Formula	System	Functional	Remark	Result
As dangling bond (backed by one As, one Ga and one In) with added O near the interface of Al2O3 on As-terminated In0.5Ga0.5As(001)	0.9 Å into the In0.5Ga0.5As from interface 1, the upper As-terminated (001) face of In0.5Ga0.5As against Al2O3	DFT-HSE06	one site in one model; the passivant also bonds to other atoms	integrated spin density in charge state +1 0.00 μB; nearest-neighbour distance of the O atom (O–As), q = +1 1.704 Å; IAO charge of the O atom, charge state +1 -0.76 e
Si on Ga's site with added H near the interface of Al2O3 on GaN(0001)	3.5 Å into the GaN from interface 1, the Ga face, (0001), of GaN against Al2O3	DFT-HSE06	one site in one model	integrated spin density in charge state 0 0.00 μB
near-interface Hf_In in an a-HfO2/a-In2O3 stack	1.2 Å into the amorphous In2O3 from interface 1, at a site bonded to 5 O	DFT-HSE06	one site in one model	integrated spin density in charge state +1 0.00 μB; nearest-neighbour distance of the Hf atom (Hf–O), q = +1 2.041 Å; IAO charge of the Hf atom, charge state +1 1.59 e
oxygen-vacancy–nitrogen complex near the interface of an amorphous HfO2 film on amorphous SiO2	1.2 Å into the amorphous HfO2 from interface 1	DFT-HSE06	one site in one model	integrated spin density in charge state +1 0.00 μB; nearest-neighbour distance of the N atom (N–O), q = +1 1.393 Å; IAO charge of the N atom, charge state +1 -0.51 e
S_Se + V_Se pair on opposite faces of a free-standing 2H-WSe2 monolayer	-	DFT-HSE06	such sites, shapes and spins missed their lab check	total spin moment, charge state 0 0.0 μB; separation between the S atom and its closest neighbour, W, for q = 0 2.37 Å; net atomic charge of S from Bader analysis, charge state 0 -0.80 e; total spin moment, charge state -1 1 μB; separation between the S atom and its closest neighbour, W, for q = -1 2.37 Å; net atomic charge of S from Bader analysis, charge state -1 -0.83 e
an O vacancy with added S near the interface of amorphous HfO2 on amorphous InGaZnO4	0.0 Å into the amorphous HfO2 from interface 1	DFT-HSE06	one site in one model	integrated spin density in charge state +2 0.00 μB; nearest-neighbour distance of the S atom (S–O), q = +2 1.658 Å; IAO charge of the S atom, charge state +2 0.05 e
an O vacancy near the interface of nitrided SiO2 on 4H-SiC(11-20)	2.6 Å into the amorphous SiO2 from interface 1, at a site bonded to 2 Si	DFT-HSE06	one site in one model; its rebonding leaves an atom further out short of a bond	integrated spin density in charge state +2 0.00 μB; d(Si–Si), shortest across the vacancy in the +2 charge state 3.41 Å
V_Ge near the interface of HfO2-capped SiO2 on Si0.75Ge0.25(001) strained to Si	1.7 Å into the Si0.75Ge0.25 from interface 4, the lower (001) face of Si0.75Ge0.25 against SiO2, at a site bonded to 4 Si	DFT-HSE06	one site in one model; the defect moves or rebonds away from this site	integrated spin density in charge state 0 0.00 μB; d(Si–Si), shortest across the vacancy in the 0 charge state 2.37 Å
near-interface Zn_Hf in an a-HfO2/a-In3GaZn2O8 stack	2.0 Å into the amorphous HfO2 from interface 1, at a site bonded to 8 O	DFT-HSE06	one site in one model	integrated spin density in charge state -2 0.00 μB; nearest-neighbour distance of the Zn atom (Zn–O), q = -2 2.009 Å; IAO charge of the Zn atom, charge state -2 1.52 e
near-interface Si_C defect in Al2O3/4H-SiC(0001)	3.2 Å into the 4H-SiC from interface 2, the C face, (000-1), of 4H-SiC against Al2O3, at a site bonded to 4 Si	DFT-HSE06	one site in one model	integrated spin density in charge state 0 0.00 μB; d(Si–Si), shortest bond of the Si atom, q = 0 2.165 Å; IAO charge of the Si atom, charge state 0 -0.26 e
Zn on Si's site near the interface of amorphous SiO2 on amorphous InGaZnO4	2.3 Å into the amorphous SiO2 from interface 1, at a site bonded to 4 O	DFT-HSE06	one site in one model	integrated spin density in charge state +2 2 μB; nearest-neighbour distance of the Zn atom (Zn–O), q = +2 1.729 Å; IAO charge of the Zn atom, charge state +2 1.51 e; largest atomic Hirshfeld spin population, on O, charge state +2 0.97 μB
H interstitial near the Si(110) interface with SiO2	3.0 Å into the amorphous SiO2 from interface 2, bonded to 1 O at charge +1, bonded to 1 Si at charge -1	DFT-HSE06	one site in one model; its rebonding leaves an atom further out short of a bond; the H stays a proton, with its electrons on the stack's own atoms	integrated spin density in charge state 0 1 μB; nearest-neighbour distance of the H atom (H–O), q = 0 0.960 Å; IAO charge of the H atom, charge state 0 0.40 e; largest atomic Hirshfeld spin population, on Si, charge state 0 0.53 μB
W on Si's site near the interface of Si4O5N2 on Si(001)	1.4 Å into the amorphous Si4O5N2 from interface 2, at a site bonded to 1 N + 3 O	DFT-HSE06	one site in one model	integrated spin density in charge state +2 0.00 μB; nearest-neighbour distance of the W atom (W–O), q = +2 1.755 Å; IAO charge of the W atom, charge state +2 1.66 e
one bromine atom on suspended monolayer 1H-MoS2 with a single top-side sulfur vacancy	at the transition state for passing through	rev-vdW-DF2 on r²SCAN+rVV10 geometries	bonds of the sheet break open	magnetic moment from the integrated net spin density 1 μB
an O vacancy with added H near the interface of amorphous HfO2 on amorphous Al2O3	5.5 Å into the amorphous HfO2 from interface 1	DFT-HSE06	one site in one model; the passivant doesn't stay bonded at the defect; its depth differs with its charge	integrated spin density in charge state +2 1 μB; nearest-neighbour distance of the H atom (H–O), q = +2 0.971 Å; IAO charge of the H atom, charge state +2 0.40 e; largest atomic Hirshfeld spin population, on Hf, charge state +2 0.27 μB
near-interfacial H_i defect in an a-La2O3/a-HfO2 stack	5.3 Å into the amorphous La2O3 from interface 2, bonded to 1 La + 1 O at charge +1, bonded to 3 La at charge -1	DFT-HSE06	one site in one model	integrated spin density in charge state +1 0.00 μB; nearest-neighbour distance of the H atom (H–O), q = +1 0.973 Å; IAO charge of the H atom, charge state +1 0.35 e
one H2 molecule on suspended single-layer 1H-MoSe2 containing one Se vacancy on its upper side	dissociated and chemisorbed	rev-vdW-DF2 on r²SCAN+rVV10 geometries	one such state, which may not be the lowest	magnetic moment from the integrated net spin density 2 μB
H interstitial near the interface between HfO2 and Ga-terminated GaAs(001)	5.4 Å into the GaAs from interface 2, the lower cation-terminated (001) face of GaAs against HfO2, bonded to 1 As + 1 Ga at charge +1, bonded to 1 Ga at charge -1	DFT-HSE06	one site in one model; its depth differs with its charge	integrated spin density in charge state -1 0.00 μB; nearest-neighbour distance of the H atom (H–Ga), q = -1 1.662 Å; IAO charge of the H atom, charge state -1 -0.19 e
O vacancy with 2 N in place of 2 O beside it near the interface of amorphous HfO2 on monolayer MoS2	1.1 Å into the amorphous HfO2 from interface 1	HSE06+D3(BJ)	one site in one model; involves a charge at which two N have bonded as N2 or its anion; the defect moves or rebonds away from this site	integrated spin density in charge state +2 0.00 μB
silicon vacancy near the interface between SiO2 and Si0.75Ge0.25(110) strained to the Si lattice	2.6 Å into the Si0.75Ge0.25 from interface 2, at a site bonded to 2 Ge + 2 Si	DFT-HSE06	one site in one model	integrated spin density in charge state -2 0.00 μB; d(Si–Si), shortest across the vacancy in the -2 charge state 2.62 Å
V_N–2H complex near the Al2O3/Al0.25Ga0.75N(0001) interface	1.5 Å into the Al0.25Ga0.75N from interface 1, the Ga face, (0001), of Al0.25Ga0.75N against Al2O3	DFT-HSE06	one site in one model	integrated spin density in charge state 0 1 μB; largest atomic Hirshfeld spin population, on Ga, charge state 0 0.28 μB
Zr-site Fe in free-standing 1T-ZrSe2 single layer	-	DFT-HSE06	the spin is unsure; a carrier spreads over the cell; such sites, shapes and spins missed their lab check	total spin moment, charge state 0 6 μB
O vacancy–H complex near the amorphous Al2O3/bixbyite In2O3(001) interface	0.0 Å into the amorphous Al2O3 from interface 2	DFT-HSE06	one site in one model; the passivant doesn't stay bonded at the defect; its depth differs with its charge	integrated spin density in charge state +1 0.00 μB; nearest-neighbour distance of the H atom (H–O), q = +1 0.993 Å; IAO charge of the H atom, charge state +1 0.38 e
H_i near a-Al2O3 on β-Ga2O3(-201)	5.0 Å into the β-Ga2O3 from interface 2, bonded to 1 O at charge +1, bonded to 2 Ga at charge -1	DFT-HSE06	one site in one model	integrated spin density in charge state +1 0.00 μB; nearest-neighbour distance of the H atom (H–O), q = +1 0.984 Å; IAO charge of the H atom, charge state +1 0.38 e
near-interface P vacancy, HfO2 on In-terminated (001) InP	2.0 Å into the InP from interface 2, the lower cation-terminated (001) face of InP against HfO2, at a site bonded to 4 In	DFT-HSE06	one site in one model	integrated spin density in charge state -2 1 μB; d(In–In), shortest across the vacancy in the -2 charge state 3.07 Å; largest atomic Hirshfeld spin population, on In, charge state -2 0.31 μB
interstitial O near the interface of SiO2 on the polar faces of GaN	5.1 Å into the GaN from interface 2, the N face, (000-1), of GaN against SiO2, bonded to 4 Ga at charge +2, bonded to 3 Ga at charge -2	DFT-HSE06	one site in one model	integrated spin density in charge state -1 1 μB; nearest-neighbour distance of the O atom (O–Ga), q = -1 1.791 Å; IAO charge of the O atom, charge state -1 -0.71 e; largest atomic Hirshfeld spin population, on N, charge state -1 0.58 μB
an O vacancy near the interface of HfO2/SiO2 on Si(110)	0.2 Å into the amorphous SiO2 from interface 1, the upper (110) face of Si against SiO2, at a site bonded to 2 Si	DFT-HSE06	one site in one model	integrated spin density in charge state -1 1 μB; d(Si–Si), shortest across the vacancy in the -1 charge state 3.84 Å; largest atomic Hirshfeld spin population, on Si, charge state -1 0.54 μB
Si vacancy containing 4 H atoms close to the interface between Si3N4 and the underlying Si(001)	3.8 Å into the Si from interface 1	DFT-HSE06	one site in one model	integrated spin density in charge state +2 0.00 μB
one H2O molecule on free-standing graphene with a trivacancy	in its physisorption well	RPBE-D3(0) on r²SCAN+rVV10 geometries	the molecule can also react with the sheet	magnetic moment from the integrated net spin density 1 μB
near-interface Ge vacancy in HfO2/Ge(001)	3.2 Å into the Ge from interface 1, the upper (001) face of Ge against HfO2, at a site bonded to 4 Ge	DFT-HSE06	one site in one model	integrated spin density in charge state 0 0.00 μB; d(Ge–Ge), shortest across the vacancy in the 0 charge state 3.30 Å
near-interfacial O_i defect in an a-Al2O3/a-In3GaZn2O8 stack	5.6 Å into the amorphous Al2O3 from interface 1, bonded to 1 Al + 1 O at charge 0, bonded to 3 Al at charge -2	DFT-HSE06	one site in one model	integrated spin density in charge state -2 0.00 μB; nearest-neighbour distance of the O atom (O–Al), q = -2 1.794 Å; IAO charge of the O atom, charge state -2 -0.92 e
interstitial H near the interface of amorphous SiO2 on monolayer MoS2	7.7 Å into the amorphous SiO2 from interface 2, bonded to 1 O at charge +1, bonded to 1 Si at charge -1	HSE06+D3(BJ)	one site in one model	integrated spin density in charge state +1 0.00 μB; nearest-neighbour distance of the H atom (H–O), q = +1 1.056 Å; IAO charge of the H atom, charge state +1 0.40 e